compound  symmetry  system  method  remark  formation energy E_f [eV]
tetragonal LuPt2Si2  #129  neutral interstitial Lu, 30-atom supercell, referenced to the pure elements  DFT (PBEsol)  -  3.14
trigonal MnCo3Ga2  #164  neutral Ga vacancy defect (site 3 of 3), 36-atom supercell, referenced to the pure elements  DFT (r2SCAN)  doubtful  3.07
Mg2Zn4Se3Te3  Cm  neutral Te-on-Se antisite (site 3 of 3), 36-atom cell, from the pure elements  DFT (r2SCAN)  -  0.62
trigonal In8N5As3  #156  neutral N vacancy defect (site 1 of 5), 48-atom supercell, referenced to the pure elements  PBEsol+D3(BJ)  doubtful: it includes the strain energy of another functional's geometry  0.29
monoclinic Al6NP4As  #6  neutral P vacancy defect (site 1 of 4), 24-atom supercell, referenced to the pure elements  hybrid DFT (HSE06)  doubtful: it includes the strain energy of another functional's geometry  3.53
Pt5Se9Te  P1  neutral Pt vacancy (site 2 of 5), 30-atom cell, from the pure elements  rVV10  -  2.37
orthorhombic Ti2AgCuAl2  #38  neutral Ag vacancy defect (12-fold site), 36-atom supercell, referenced to the pure elements  DFT (r2SCAN)  -  1.16
trigonal LaSc2NO2  #164  neutral N vacancy defect, 24-atom supercell, referenced to the pure elements  PET-OMat-S (machine-learned potential)  -  4.34